Calculated properties

At the RPBE level, the D019 MoCo<sub>3</sub>(10-10) surface (film 13.3 angstroms in thickness) (remark: doubtful: it includes the strain energy of another functional's geometry) shows a surface energy of 2.79 J/m².